* β-Si$_3$N$_4$(0001) covered with NH$_2$ (6.0 nm⁻²) and NH (6.0 nm⁻²), band of the antisymmetric N-C stretch of CH3 bonded to N (one mode per cell) at the reacting site after the step N-H* + SiMe3(NMe2) → N-SiMe2(NMe2)* + CH4, 1.5 nm² cell: r2SCAN+rVV10 (remark: not checked against measurements; the product may have lower forms) infrared intensity (per cell, field normal to the surface) 4.0 km/mol
* amorphous SiO2 with 4.1 OH per nm², band of the rock of CH3 bonded to C (mixed with the rock of CH2 bonded to C and O; the 3rd highest in wavenumber of 3 such; one mode per cell) at the reacting site after the step O-H* + SiMe3(OEt) → O-SiMe2(OEt)* + CH4, 1.5 nm² cell: rev-vdW-DF2 (remark: not checked against measurements; one small patch, and a learned potential made the glass; the product may have lower forms) infrared intensity (per cell, field normal to the surface) 0.5 km/mol
* a-Al$_2$O$_3$ with 7.2 surface OH sites per nm², band of the O-H stretch of OH bonded to Al (the lower in wavenumber of 2 such; one mode per cell) at the reacting site before the step O-H* + HfCl4 → O-HfCl3* + HCl, 1.1 nm² cell: GGA-PBEsol (remark: not checked against measurements; one small patch, and a learned potential made the glass; other bonds also changed, which the equation doesn't show; rough, from few k-points) infrared intensity (per cell, summed over both in-plane directions) 15 km/mol
* bare (110)-oriented Ta, band of the bend of CH bonded to two C and two Ta (mixed with the C-C stretch of CH bonded to two C and two Ta; the 7th highest in wavenumber of 9 such; one mode per cell) at the reacting site after the step RuCp2 → Ru(C5H5)* + C5H5*, 1.2 nm² cell: rev-vdW-DF2 (remark: not checked against measurements; the product may have lower forms) infrared intensity (per cell, field normal to the surface) 0.6 km/mol
* otherwise H-saturated Si(110) surface, band of the bend of SiH bonded to Ge and two Si (2 modes per cell) at the reacting site before the step Br* + H* → HBr(g) (at two bonded surface atoms (Ge-Br and Ge-H)), 1.3 nm² cell: GGA-PBEsol (remark: not checked against measurements) infrared intensity (per cell, field normal to the surface) 1.2 km/mol
* otherwise H-saturated Ge(110) surface, band of the bend of GeH bonded to three Ge (2 modes per cell) beside the reacting site before the step PH3(g) → PH2* + H* (at two bonded surface atoms (bare Ge and bare Ge)), 1.4 nm² cell: r2SCAN+rVV10 (remark: not checked against measurements) infrared intensity (per cell, field normal to the surface) 1.5 km/mol
* bare (111)-oriented Ir, band of the wag of CH2 bonded to C and Ir (mixed with the rock of CH3 bonded to C; 2 modes per cell) at the reacting site after the step ZnEt* → Zn* + Et* (earlier: ZnEt2 dissociates at its bond to Et), 1.0 nm² cell: rev-vdW-DF2 (remark: not checked against measurements; the product may have lower forms) infrared intensity (per cell, field normal to the surface) 4.4 km/mol
* a-InGaZnO$_4$ with 6.9 surface OH sites per nm², band of the scissor of SiH2 bonded to two O (one mode per cell) at the reacting site after the step O-H* + O-SiH2(NHtBu)* → (O)2SiH2* + tBuNH2 (earlier: SiH2(NHtBu)2 binds at O-H and loses NHtBu as tBuNH2), 1.2 nm² cell: GGA-PBEsol (remark: not checked against measurements; one small patch, and a learned potential made the glass; the product may have lower forms) infrared intensity (per cell, field normal to the surface) 69 km/mol
* AlN(10$\bar{1}$0) surface with each top-layer Al capped by one NH$_2$ and each top-layer N by one H, band of the wag of NH2 bonded to Al (mixed with the torsion of NH2 bonded to Al; 5 modes per cell) at the reacting site before the step N-H* + HfCl4 → N-HfCl3* + HCl, 0.9 nm² cell: r2SCAN+rVV10 (remark: not checked against measurements) infrared intensity (per cell, field normal to the surface) 0.2 km/mol
* bare (0001)-oriented Ru, band of the umbrella of CH3 bonded to Al (one mode per cell) at the reacting site after the step AlMe3 → AlMe2* + Me*, 1.0 nm² cell: r2SCAN+rVV10 (remark: not checked against measurements; the product may have lower forms) infrared intensity (per cell, field normal to the surface) 8.6 km/mol
* bare (111)-oriented Rh, band of the symmetric Rh-N stretch of NH2 bonded to two Rh (2 modes per cell) at the reacting site after the step N2H4 → NH2* + NH2* (N2H4 dissociates at its N-N bond), 1.0 nm² cell: GGA-PBEsol (remark: not checked against measurements; the product may have lower forms) infrared intensity (per cell, field normal to the surface) 0.2 km/mol
* Si0.5Ge0.5(100), with OH on each dimer's Si and H on its Ge, on alternate sides of the row, band of the Si-O stretch of OH bonded to Si (2 modes per cell) at the reacting site after the step O-H* + MoO2Cl2 → O-MoO2Cl* + HCl, 1.2 nm² cell: GGA-PBEsol (remark: not checked against measurements; one random arrangement of the alloy; the product may have lower forms) infrared intensity (per cell, field normal to the surface) 40 km/mol